First-principles data

1. isolated neutral Be–Pt diatomic system, lowest electronic state found, relative to the separate atoms: scalar-relativistic Hartree-Fock (remark: not checked against measurements) two-body interaction energy at 0.45 Å separation 685.3 eV, two-body interaction energy at 0.5 Å separation 500.9 eV, two-body interaction energy at 0.6 Å separation 283.1 eV
2. isolated neutral Ba–Re diatomic system, lowest electronic state found, relative to the separate atoms: scalar-relativistic ωB97M-V (remark: not checked against measurements) two-body interaction energy at 0.9 Å separation 511.4 eV, two-body interaction energy at 1 Å separation 322.9 eV, two-body interaction energy at 1.1 Å separation 205.6 eV
3. isolated neutral Zn–Ba diatomic system, lowest electronic state found, relative to the separate atoms: scalar-relativistic MP2 (remark: not checked against measurements) two-body interaction energy at 1 Å separation 177.3 eV, two-body interaction energy at 1.1 Å separation 114.8 eV, two-body interaction energy at 1.2 Å separation 76.47 eV, two-body interaction energy at 1.3 Å separation 51.97 eV, two-body interaction energy at 1.4 Å separation 35.80 eV, two-body interaction energy at 1.5 Å separation 24.98 eV
4. isolated neutral Xe–Hg diatomic system, lowest electronic state found, relative to the separate atoms: scalar-relativistic CCSD(T) (remark: not checked against measurements) two-body interaction energy at 1.1 Å separation 242.5 eV, two-body interaction energy at 1.2 Å separation 158.4 eV, two-body interaction energy at 1.3 Å separation 105.3 eV, two-body interaction energy at 1.4 Å separation 71.21 eV, two-body interaction energy at 1.5 Å separation 48.88 eV, two-body interaction energy at 1.6 Å separation 34.00 eV
5. an isolated pair of neutral Zr and Te atoms, lowest electronic state found, relative to the separate atoms: scalar-relativistic PBE0 (remark: not checked against measurements) two-body interaction energy at 2.4 Å separation -4.101 eV
6. an isolated pair of neutral Zn and Lu atoms, lowest electronic state found, relative to the separate atoms: scalar-relativistic PBE0 (remark: not checked against measurements) two-body interaction energy at 0.8 Å separation 419.1 eV, two-body interaction energy at 0.9 Å separation 249.8 eV, two-body interaction energy at 1 Å separation 154.8 eV, two-body interaction energy at 1.1 Å separation 98.16 eV, two-body interaction energy at 1.2 Å separation 63.03 eV, two-body interaction energy at 1.3 Å separation 41.12 eV
7. isolated neutral Be–Hf diatomic system, lowest electronic state found, relative to the separate atoms: scalar-relativistic ωB97M-V (remark: not checked against measurements) two-body interaction energy at 0.15 Å separation 8588.4 eV, two-body interaction energy at 0.2 Å separation 4739.7 eV, two-body interaction energy at 0.25 Å separation 2867.9 eV, two-body interaction energy at 0.3 Å separation 1865.4 eV, two-body interaction energy at 0.35 Å separation 1270.4 eV, two-body interaction energy at 0.4 Å separation 888.4 eV
8. an isolated pair of neutral Si and Hf atoms, lowest electronic state found, relative to the separate atoms: scalar-relativistic Hartree-Fock (remark: not checked against measurements) two-body interaction energy at 0.6 Å separation 784.2 eV, two-body interaction energy at 0.7 Å separation 461.1 eV, two-body interaction energy at 0.8 Å separation 290.5 eV
9. an isolated pair of neutral Mn and Zr atoms, lowest electronic state found, relative to the separate atoms: scalar-relativistic LDA (remark: not checked against measurements) two-body interaction energy at 1.2 Å separation 27.70 eV, two-body interaction energy at 1.3 Å separation 13.09 eV, two-body interaction energy at 1.4 Å separation 4.454 eV, two-body interaction energy at 1.5 Å separation -0.364 eV, two-body interaction energy at 1.6 Å separation -2.781 eV, two-body interaction energy at 1.8 Å separation -4.313 eV
10. isolated neutral Cd–Te diatomic system, lowest electronic state found, relative to the separate atoms: scalar-relativistic r²SCAN (remark: not checked against measurements) two-body interaction energy at 1.4 Å separation 48.20 eV, two-body interaction energy at 1.5 Å separation 31.27 eV, two-body interaction energy at 1.6 Å separation 20.19 eV, two-body interaction energy at 1.8 Å separation 7.920 eV, two-body interaction energy at 2 Å separation 2.449 eV, two-body interaction energy at 2.2 Å separation 0.133 eV
11. an isolated pair of neutral C and Ca atoms, lowest electronic state found, relative to the separate atoms: scalar-relativistic ωB97M-V (remark: not checked against measurements) two-body interaction energy at 0.1 Å separation 8949.5 eV, two-body interaction energy at 0.125 Å separation 6296.3 eV, two-body interaction energy at 0.15 Å separation 4660.5 eV, two-body interaction energy at 0.2 Å separation 2783.4 eV, two-body interaction energy at 0.25 Å separation 1767.1 eV, two-body interaction energy at 0.3 Å separation 1173.1 eV
12. an isolated pair of neutral Na and Mg atoms, lowest electronic state found, relative to the separate atoms: scalar-relativistic r²SCAN (remark: not checked against measurements) two-body interaction energy at 0.35 Å separation 906.5 eV, two-body interaction energy at 0.4 Å separation 645.2 eV, two-body interaction energy at 0.45 Å separation 475.5 eV, two-body interaction energy at 0.5 Å separation 362.9 eV, two-body interaction energy at 0.6 Å separation 234.2 eV, two-body interaction energy at 0.7 Å separation 155.8 eV